Calculated properties

transition-state theory on rev-vdW-DF2//r²SCAN+rVV10 run on clean TiN(100) surface, reaction RuO4 → RuO3* + O* at a full inhibitor layer of butylamine (bound by BuNH2 → C4H10N* + ½ H2; 5.6 per nm²), 1.78 nm² cell, gas at 10 Pa (remark: not checked against measurements; an unconfirmed saddle; its electronic state is in doubt; other bonds change too; the inhibitors move aside, over an unknown barrier; with estimated vibrations) finished: log10(net TOF / s⁻¹) at 150 °C, without competing reactions = 4.3, log10(net TOF / s⁻¹) at 250 °C, without competing reactions = 4.3, log10(net TOF / s⁻¹) at 350 °C, without competing reactions = 4.2
ωB97M-V/SMD//B3LYP-D4 with no outer waters run on aqueous [Ru(NH3)4(H2O)2]³⁺, octahedral, doublet finished: Ru IAO atomic charge = 1.28 e, mean q_IAO per NH₃ ligand = 0.32 e, IAO group charge averaged over the water ligands = 0.23 e, highest IAO charge on any H atom = 0.452 e, electron spin population at the ruthenium centre = 0.98
r²SCAN+rVV10 run on amorphous HfO2 with 6.7 OH/nm², reaction HfCl4 → HfCl3* + Cl* at a full inhibitor layer of benzenethiol (bound by PhSH + OH* → C6H5S* + H2O; 4.2 per nm²), less one molecule per cell,, 1.19 nm² cell (remark: not checked against measurements; one patch of a glass that a learned potential made; the top may be a constrained point on the way into the layer) finished: transition-state energy referenced to the reactants at infinite separation = -0.46 eV, activation energy from the adsorbed state = 0.88 eV, TS energy on the inhibited surface relative to that on the uninhibited surface, each at its best site = 1.81 eV
r²SCAN + T-matrix and Boltzmann transport run on zinc indium gallium oxide ZnInGaO4 [R3m], tin on the zinc site (Sn_Zn), ordered model, charge +2, no free-carrier scattering, 1e20 defects/cm³, averaged over directions (remark: this method missed its lab check on dopants that give free carriers; the defect's scattering is probably a little low; the real, disordered material conducts heat much less well) finished: lattice thermal conductivity κL at 200 K = 35.4 W m⁻¹ K⁻¹, lattice thermal conductivity κL at 400 K = 15.6 W m⁻¹ K⁻¹, lattice thermal conductivity κL at 600 K = 10.1 W m⁻¹ K⁻¹
r²SCAN molecular dynamics run on (100)-oriented Si0.5Ge0.5 (2×1 reconstruction, starting termination of one H per dimer atom, subsequent HF uptake of 3.3 nm⁻²), recoil ejection of GeH2 from the surface, kick along the outward normal to the group GeH2 as a whole, which has 2 Ge-Si bonds to the surface and whose Ge lies 3.16 Å below the highest atom, 1.22 nm² cell at 0 K, one trajectory after a recoil of 6.368 eV finished: increase in potential energy at t = 13.3 fs = 0.82 eV, increase in potential energy at t = 28.3 fs = 2.23 eV, increase in potential energy at t = 46.3 fs = 3.65 eV, increase in potential energy at t = 74.8 fs = 4.98 eV, increase in potential energy at t = 141.7 fs = 4.38 eV, increase in potential energy at t = 222.34 fs = 4.37 eV
HSE06-D3(BJ)//r²SCAN+rVV10 run on amorphous Al2O3 with 7.2 F per nm², reaction Al* + 3 F* + HI(g) → Al vacancy + AlF2I(g) + HF(g) at a top Al atom (originally bonded to 2 O and 2 F), 1.11 nm² cell (remark: r2SCAN+rVV10 missed its lab check on which materials etch; one patch of a glass that a learned potential made; the surface is metastable, as it has a lower form) finished: overall energy of reaction per atom etched = 3.43 eV
RPBE//r²SCAN+rVV10 run on Ru(0001) (clean surface), inhibitor layer of butanal (bound by butanal → C4H7O* + ½ H2), 1.57 nm² cell (remark: r2SCAN+rVV10 missed its lab check on layers' densities and losses) finished: differential adsorption reaction energy per molecule, 0 → 0.6 molecules/nm² (negative = exothermic) = 0.09 eV, differential adsorption reaction energy per molecule, 0.6 → 1.3 molecules/nm² (negative = exothermic) = 0.29 eV, differential adsorption reaction energy per molecule, 1.3 → 1.9 molecules/nm² (negative = exothermic) = -0.24 eV, differential adsorption reaction energy per molecule, 1.9 → 2.5 molecules/nm² (negative = exothermic) = 0.84 eV, differential adsorption reaction energy per molecule, 2.5 → 3.2 molecules/nm² (negative = exothermic) = 0.59 eV, differential adsorption reaction energy per molecule, 3.2 → 3.8 molecules/nm² (negative = exothermic) = 0.87 eV
r2SCAN run on α-Ti [P63/mmc], Ru migration by the vacancy mechanism, path: the lowest for long-range travel, on Ti's site, paired with a vacancy of Ti finished: migration energy = 0.73 eV
r2SCAN run on amorphous In-Ga-Zn oxide (In:Ga:Zn = 2:1:1), O atom (bonded to 1 In, 1 Ga and 1 Zn; 2.61 Å from the defect) at an O vacancy holding two H (charge 0; as two H on metals; the missing O was bonded to 2 Ga and 1 Zn; nearest metals Ga at 1.9 Å, Zn at 1.9 Å, Ga at 2.2 Å, Ga at 2.8 Å and In at 3.6 Å) (remark: such values missed their lab check; a learned potential made the glass; includes a lasting rearrangement of the glass) finished: ¹⁷O NMR quadrupolar coupling parameter C_Q = 5.44 MHz, EFG tensor asymmetry = 0.11
ωB97M-V//ωB97X-D3(BJ) run on gaseous CH3CH2CH (remark: not checked against measurements; a ground state's spin is unsure) finished: adiabatic IE with rearrangement upon ionization = 6.22 eV
HSE06-D3(BJ)//r²SCAN+rVV10 run on amorphous SiO2 with an OH coverage of 4.1 nm⁻², etch step (*O)2SiF2 + HF(g) + HF(g) → (*O)SiF3 + *OH + HF(g) (HF breaking the Si-O back bond, with a second HF as the proton's relay), at a site where one Si atom starts bonded to F at 1.58, F at 1.58, O at 1.59, O at 1.61 Å, 1.45 nm² cell (remark: r2SCAN+rVV10 missed its lab check on barriers; a better way to the gas may need less; one patch of a glass that a learned potential made; one site of one small amorphous model; the reference surface relaxed to a lower form; the surface is metastable, as it has a lower form) finished: highest overall barrier between any state and a later state, with the desorption step counted = 0.98 eV
HSE06 run on ZrO2 [P42/nmc], Pd on Zr's site (remark: less sure for a partly filled d or f shell; the host's gap may be too narrow) finished: charge-state transition level (3-/4-) referenced to the VBM = 4.38 eV, charge-state transition level (3-/4-) under the CBM = 1.35 eV
CCSD(T)//ωB97X-D3(BJ) run on unimolecular decomposition of SF6(g) to SF5(g) and F(g) (remark: not checked against measurements) finished: bond cleavage energy at 0 K = 4.48 eV
binary-encounter-Bethe (BEB) theory on Hartree-Fock orbitals with an ωB97M-V threshold run on gaseous PdO2, name: palladium dioxide (remark: not checked against measurements; its ionization threshold is unsure; Hartree-Fock's electronic state may differ from DFT's; a ground state's spin is unsure; spin-contaminated) finished: total electron-impact ionization cross section at 12 eV = 0.0844 Å², total electron-impact ionization cross section at 15 eV = 0.450 Å², total electron-impact ionization cross section at 20 eV = 1.66 Å², total electron-impact ionization cross section at 30 eV = 3.77 Å², total electron-impact ionization cross section at 50 eV = 5.86 Å², total electron-impact ionization cross section at 70 eV = 6.61 Å²
transition-state theory on r²SCAN+rVV10 run on Mo(110) (clean surface), reaction Ru(tmm)(CO)3 → Ru(tmm)(CO)2* + CO* (Ru(tmm)(CO)3 = tricarbonyl(trimethylenemethane)ruthenium) at a full inhibitor layer of butylphosphonic acid (bound by BuPO3H2 → PC4H10O3* + ½ H2; 5.9 per nm²), 1.54 nm² cell, gas at 10 Pa (remark: not checked against measurements; a surface atom is drawn up, over an unknown barrier; from a constrained structure, not a true saddle; its electronic state is in doubt; the final products' energy is unknown; the inhibitors move aside, over an unknown barrier; with estimated vibrations) finished: log10(net TOF / s⁻¹) at 150 °C, without competing reactions = -115.8, log10(net TOF / s⁻¹) at 250 °C, without competing reactions = -94.2, log10(net TOF / s⁻¹) at 350 °C, without competing reactions = -79.5
transition-state theory on r²SCAN+rVV10 (no better than guessing on published processes) run on bare TiN(100) surface versus an amorphous SiO2 surface with 4.1 OH per nm², initial uptake of dicarbonyl(methylcyclopentadienyl)(nitrosyl)molybdenum after the inhibitor butanethiol (100 Pa; a layer with a one-molecule gap in each cell wherever it stays), precursor at 10 Pa (remark: this method missed its lab check on sticking probabilities; first steps on ideal surfaces, not a film's selectivity; one patch of a glass that a learned potential made; the limits are for a further step that takes 1 s or no time; the slab has a lower form; this approach missed its lab check on selectivity; uptake on TiN(100) is rough) finished: lower bound of log10 of the TiN(100)-to-SiO2 uptake-rate ratio at 350 °C = -9.2, log10 of the TiN(100)/SiO2 uptake rate ratio, upper limit, at 350 °C = -7.3
r2SCAN run on amorphous indium zinc oxide with an atomic In:Zn ratio of 2:1, 48 In atoms, defect-free, quenched sample 1 (remark: such values missed their lab check, which had only other elements; a learned potential made the glass) finished: average magnitude of the ¹¹⁵In quadrupole coupling constant C_Q over all In atoms = 221 MHz, average magnitude of C_Q(¹¹⁵In) for the 3 In atoms bonded to 4 O = 274 MHz, average magnitude of C_Q(¹¹⁵In) for the 19 In atoms bonded to 5 O = 246 MHz, average magnitude of C_Q(¹¹⁵In) for the 26 In atoms bonded to 6 O = 198 MHz
r²SCAN with HSE06 band edges run on 3C-SiC [F-43m], Ti on Si's site (remark: this method missed its lab check) finished: sole stable charge state = 0.00 e
transition-state theory on rev-vdW-DF2//r²SCAN+rVV10 run on dimerized Si(100)-(2×1) surface saturated with one Cl atom per dimer atom, reaction Cl* + Ge2H6 → H* + GeH2(GeH3)Cl, 1.18 nm² cell, gas at 10 Pa (remark: this method missed its lab check on sticking probabilities) finished: log10(net TOF / s⁻¹) at 150 °C, without competing reactions = -14.8, log10(net TOF / s⁻¹) at 250 °C, without competing reactions = -12.0, log10(net TOF / s⁻¹) at 350 °C, without competing reactions = -10.0, log10(net TOF / s⁻¹) at 450 °C, without competing reactions = -8.6
RPBE//rev-vdW-DF2 run on cyclo[CCCH2CCHCHCHCH] adsorbed on Si-terminated PtSi(011) (axes b < a < c) (remark: the same calculation in rev-vdW-DF2 missed its lab check) finished: formation energy referenced to gas-phase CH4 and H2 = 12.30 eV
r²SCAN+rVV10 run on a parallel bilayer of InSe in AbbA BccB stacking, at +4% biaxial strain, sites lettered from the bottom, anions in capitals (remark: not checked against measurements) finished: interlayer distance between facing atomic planes = 3.026 Å, electrostatic potential difference (vacuum above minus vacuum below) = 28.2 mV, interlayer shear mode (SM) frequency for rigid layers = 14.5 cm-1, interlayer breathing mode frequency in the rigid-layer approximation = 23.7 cm-1, electrostatic potential offset Δφ of the upper layer relative to the lower (averaged over atomic positions) = 26.4 mV, transferred electron density Δn (bottom layer → top layer) = -0.18 ×10¹² cm⁻²
ωB97M-V//ωB97X-D3(BJ) run on gas-phase reaction SiCl(OH)⁻ → Si(OH) + Cl⁻ (remark: not checked against measurements) finished: fragmentation energy at 0 K = 1.48 eV
r²SCAN ΔSCF on r²SCAN+rVV10 geometries run on bare Ir(111) slab, Cl atom (in ClSi; bonded to Si) of reacted SiCl2 (split into ClSi (on Ir) and Cl (on Ir)), coverage 0.98 per nm² (remark: its lab check passed, but had no case like this; other products may be lower) finished: BE(Cl 2p3/2) relative to the Fermi edge with single-line experimental calibration = 199.10 eV
DLPNO-CCSD(T)/CBS//B3LYP-D4 plus ωB97M-V/SMD solvation run on aqueous reaction H2O + [SiF3(OB(OH)3)]⁻ → [B(OH)4]⁻ + SiF3(OH), undissociated molecules at 1 mol/L in pure water, no explicit solvent (remark: checked against only a few measurements) finished: ΔG of reaction (25 °C) = 27.3 kJ/mol
LAK on r²SCAN geometries run on a-InGaZnO (In:Ga:Zn = 2:3:1), Ga atom (bonded to 4 O; 3.88 Å from the defect) at interstitial H (charge -1; as a hydroxyl; nearest metals Zn at 2.5 Å, Ga at 2.5 Å, Ga at 2.6 Å, Ga at 2.8 Å and Ga at 3.2 Å) (remark: such values missed their lab check; a learned potential made the glass; metals trap two of the electrons, and in HSE06 such forms are almost never as stable as charge +1) finished: nuclear quadrupole coupling constant C_Q of ⁷¹Ga = -17.7 MHz
LDA run on C-doped t-Hf0.5Zr0.5O2 (P42/nmc, 3.12% C on cation sites), stress-free, one quasi-random Zr16Hf15CO64 cell (remark: the same calculation in r2SCAN+rVV10 missed its lab check; the tetragonal cell is distorted, and is tetragonal only on average) finished: total energy difference with respect to the polar Pca2_1 polymorph = 30.9 meV per formula unit
LC-ωPBE-D3(BJ)/SMD//B3LYP-D4 run on aqueous cleavage of the Sn-O bond of Sn(OH)3-OIn(OH)2(H2O) (a cluster model of an oxide of In, Ga, Zn or Sn, such as IGZO or ITO) by HF with H3O⁺, 3 further explicit waters, etchant at 1 mol/L, its parts already together, a path on which the metal first binds the new group (remark: this method missed its lab check; the metal has fewer neighbors than in many solids, so may react far more easily than its film; the metal may hold too few waters; ωB97M-V's barriers on metals are below measured ones; forms with a further bridge, which can be much lower, were left out) finished: Gibbs energy of activation at 25 °C taken as the largest increase from the reactants or any preceding minimum = 55.6 kJ/mol, lg(k/s⁻¹) per bond from Eyring theory at 25 °C and c(preassociated etchant) = 1 mol/L = 3.0
r²SCAN with half a core hole run on a-InGaZnO (In:Ga:Zn = 2:1:2), O atom (neighbours Ga at 1.88 Å (which has 4 O), Zn at 2.07 Å (4 O), In at 2.25 Å (6 O), In at 2.37 Å (5 O); 2.31 Å from the defect) at an O vacancy (charge +2; the missing O was bonded to 2 In and 1 Zn; nearest metals In at 2.1 Å, In at 2.4 Å, Zn at 2.7 Å, Ga at 3.1 Å and Zn at 3.4 Å), 1 eV broadening, energy scale calibrated to ZnO's measured peak (remark: not checked against measurements; a learned potential made the glass) finished: O K-edge absorption cross section at the 1st of 2 peaks = 1.09 Mb, absolute height of the 2nd of 2 peaks in the oxygen K-edge absorption spectrum = 1.34 Mb
PBE0-D3(BJ) run on gaseous Mo(PhEt)2, PhEt: ethylbenzene finished: permanent electric dipole moment = 0.45 D, E_HOMO = -4.02 eV, calculated ε_LUMO − ε_HOMO = 3.52 eV, zero-point vibrational energy (ZPVE) = 830.8 kJ/mol, standard absolute entropy, 298 K = 514 J/(mol K)
r²SCAN+rVV10 run on perovskite (SrTiO3)_4 containing 1 substitutional Ba at Sr positions, (001) film clamped to the lattice of LaNiO3, space group Cmm2 (remark: not checked against measurements; for one orientation of the dopants) finished: VBM O fraction = 0.98, Ti-projected weight of the conduction band edge = 0.95
r2SCAN run on amorphous indium zinc oxide with an atomic In:Zn ratio of 1:1, O atom (bonded to 2 In and 2 Zn; 3.42 Å from the defect) at interstitial H (charge +1; as a hydroxyl; nearest metals Zn at 2.2 Å, Zn at 2.4 Å, Zn at 2.5 Å, In at 2.6 Å and In at 2.7 Å) (remark: such values missed their lab check; a learned potential made the glass; includes a lasting rearrangement of the glass) finished: ¹⁷O NMR quadrupolar coupling parameter C_Q = -2.28 MHz, EFG tensor asymmetry = 0.61
r2SCAN run on Al [Fm-3m] finished: Fermi-level density of states D(EF) of the bulk crystal = 0.375 states/(eV atom)